Simulation summary

According to transition-state theory on optB88-vdW//r2SCAN+rVV10, bis(ethylcyclopentadienyl)ruthenium adsorbed on a full inhibitor layer of butylphosphonic acid (bound by BuPO3H2 → PC4H10O3* + ½ H2; 5.4 per nm²) on bare Cu(111) slab (slab cell with a surface area of 1.48 nm²) (remark: not checked against measurements; with estimated vibrations) has a log10 k_des (k_des in s⁻¹) for desorption of the intact molecule at 150 °C of 9.9, a log10 k_des (k_des in s⁻¹) for desorption of the intact molecule at 250 °C of 11.5 and a log10 k_des (k_des in s⁻¹) for desorption of the intact molecule at 350 °C of 12.6. According to transition-state theory on r2SCAN+rVV10, pentakis(dimethylamido)tantalum adsorbed on a full inhibitor layer of butanethiol (bound by BuSH → C4H9S* + ½ H2; 5.7 per nm²) on bare Ru(0001) (1.57 nm² cell) (remark: not checked against measurements; with estimated vibrations) has a log10 k_des (k_des in s⁻¹) for desorption of the intact molecule at 150 °C of 12.8. At the transition-state theory on optB88-vdW//r2SCAN+rVV10 level, tricarbonyl(trimethylenemethane)ruthenium adsorbed on a full inhibitor layer of 1,3-dimethylimidazol-2-ylidene (bound by IMe + H* → C5H9N2*; 0.7 per nm²) on methylated amorphous SiO2 with 2.8 Si-CH3/nm² and 1.4 OH/nm² (model of SiOCH) (slab cell with a surface area of 1.45 nm²) (remark: not checked against measurements; one patch of a glass that a learned potential made; the slab may have a lower form; with estimated vibrations) shows a log10 k_des (k_des in s⁻¹) for desorption of the intact molecule at 150 °C of 10.6, a log10 k_des (k_des in s⁻¹) for desorption of the intact molecule at 250 °C of 12.0 and a log10 k_des (k_des in s⁻¹) for desorption of the intact molecule at 350 °C of 12.9. According to transition-state theory on optB88-vdW//r2SCAN+rVV10, tricarbonyl(trimethylenemethane)ruthenium adsorbed on a full inhibitor layer of aniline (bound by aniline + OH* → C6H6N* + H2O; 4.5 per nm²), less one molecule per cell, on amorphous Al2O3 surface with an OH density of 7.2 nm⁻² (slab cell with a surface area of 1.11 nm²) (remark: not checked against measurements; one patch of a glass that a learned potential made; the slab has a lower form; with estimated vibrations) has a log10 k_des (k_des in s⁻¹) for desorption of the intact molecule at 150 °C of 10.8, a log10 k_des (k_des in s⁻¹) for desorption of the intact molecule at 250 °C of 12.2 and a log10 k_des (k_des in s⁻¹) for desorption of the intact molecule at 350 °C of 13.0. At the transition-state theory on rev-vdW-DF2//r2SCAN+rVV10 level, tris(acetylacetonato)ruthenium adsorbed on OH- and NH-terminated β-Si3N4(0001) (6.0 OH/nm², 6.0 NH/nm²) (slab cell with a surface area of 1.50 nm²) (remark: not checked against measurements; a lower, reacted state exists; the slab has a lower form) shows a log10 k_des (k_des in s⁻¹) for desorption of the intact molecule at 150 °C of 11.6. At the transition-state theory on r2SCAN+rVV10 level, (benzene)(1,3-cyclohexadiene)ruthenium adsorbed on a full inhibitor layer of butanethiol (bound by BuSH → C4H9S* + ½ H2; 5.6 per nm²), less one molecule per cell, on clean TiN(100) (slab cell with a surface area of 1.78 nm²) (remark: not checked against measurements; the reference layer relaxed to a lower form; with estimated vibrations) shows a log10 k_des (k_des in s⁻¹) for desorption of the intact molecule at 150 °C of 11.9. According to transition-state theory on rev-vdW-DF2//r2SCAN+rVV10, an inhibitor layer of aniline (bound by aniline → aniline*) on a-HfO2 surface covered with fluorine at 6.7 atoms/nm² (1.19 nm² surface unit cell, packing density 0.8 molecules/nm²) (remark: r2SCAN+rVV10 missed its lab check on layers' densities and losses; one patch of a glass that a learned potential made; the slab has a lower form) has a log10 k_des (k_des in s⁻¹) for desorption of the intact molecule at 150 °C of 3.0, a log10 k_des (k_des in s⁻¹) for desorption of the intact molecule at 250 °C of 5.8, a log10 k_des (k_des in s⁻¹) for desorption of the intact molecule at 350 °C of 7.6 and a log10 k_des (k_des in s⁻¹) for desorption of the intact molecule at 450 °C of 9.0. At the transition-state theory on optB88-vdW//r2SCAN+rVV10 level, dichlorobis(cyclopentadienyl)hafnium adsorbed on a full inhibitor layer of (dimethylamino)trimethylsilane (bound by SiMe3(NMe2) → SiC5H14N* + ½ H2; 2.0 per nm²) on bare W(110) slab (slab cell with a surface area of 1.48 nm²) (remark: not checked against measurements; with estimated vibrations) shows a log10 k_des (k_des in s⁻¹) for desorption of the intact molecule at 150 °C of 9.9, a log10 k_des (k_des in s⁻¹) for desorption of the intact molecule at 250 °C of 11.4 and a log10 k_des (k_des in s⁻¹) for desorption of the intact molecule at 350 °C of 12.4.